DD-RSH-CAM gives S on the O site in cubic strontium titanate a nearest-neighbour S–O distance, charge state +4 of 1.55 Å, a distance of the S atom from the lattice site, charge +4 of 0.09 Å, a nearest-neighbour S–Ti distance, charge state 0 of 2.26 Å and a distance of the S atom from the lattice site, charge 0 of 0.16 Å. optB88-vdW//r²SCAN+rVV10 predicts that the reaction Ru(EtCp)2 → C14H17Ru* + H* (by C-H scission; Ru(EtCp)2 = bis(ethylcyclopentadienyl)ruthenium) at a full inhibitor layer of butanal (bound by butanal → C4H7O* + ½ H2; 4.0 per nm²), less one molecule per cell, on bare W(110) surface (lateral cell area: 1.48 nm²) (remark: not checked against measurements) has an apparent activation energy relative to the separated reactants of -0.19 eV, an energy barrier with respect to the adsorbed state of 0.91 eV, a change in transition-state energy due to the inhibitor (inhibited − uninhibited, most favorable site on each) of 2.93 eV and a reaction energy from the separated reactants to the adsorbed products of -0.97 eV.